Simulation summary

Q: What does hybrid DFT (HSE06) give for the (010) surface plane of orthorhombic BeZnTe2 (beryllium zinc telluride) (Pna2_1) (16.5 Å thin film)?
A: The mean distance to the nearest neighbour is 2.467 Å, the distance between the film's outermost nuclei is 15.07 Å and the shortest distance between two atoms is 2.347 Å.